## monoclinic (P21/c) HfO2, clamped to the polar phase's (011) plane at -3% biaxial strain, in its own lowest orientation
r²SCAN+rVV10 results
effective coordination number of Hf: 6.6
mean bond length of Hf: 2.123 Å
effective coordination number of O: 3.4
mean bond length of O: 2.126 Å

## tetragonal (P42/nmc) Hf0.5Zr0.5O2, clamped to the polar phase's (011) plane at -1% biaxial strain, in its own lowest orientation, one quasi-random Hf16Zr16O64 cell
r²SCAN+rVV10 results
effective coordination number of Hf: 6.6
mean bond length of Hf: 2.138 Å
effective coordination number of Zr: 6.7
mean bond length of Zr: 2.151 Å
effective coordination number of O: 3.3
mean bond length of O: 2.144 Å

## non-polar orthorhombic (Pbcn) HfO2 with uncompensated vacancies on 3.12% of the O sites, clamped to the polar phase's (001) plane at 0% biaxial strain, in its own lowest orientation, Hf32O62 cell
r²SCAN+rVV10 results
effective coordination number of Hf: 5.7
mean bond length of Hf: 2.090 Å
effective coordination number of O: 2.9
mean bond length of O: 2.090 Å

## SrTiO₃ (perovskite, 4 f.u. cell, 1 Hf in place of Ti), (001)-oriented film under +1% biaxial strain, space group P1
r²SCAN+rVV10 results
remark: not checked against measurements; for one orientation of the dopants
effective coordination number of Hf: 6
largest displacement of Hf from its ideal site: 0.05 Å
mean bond length of Ti: 1.949 Å
shortest bond of Ti: 1.875 Å
effective coordination number of Ti: 5.6
largest displacement of Ti from its ideal site: 0.16 Å